Tl2Se3 (#15) was studied in r2SCAN, where its theoretical bandgap equals 0.82 eV.

Within r2SCAN, YCrTeO6 (#163) is found to have a theoretical bandgap of 2.78 eV.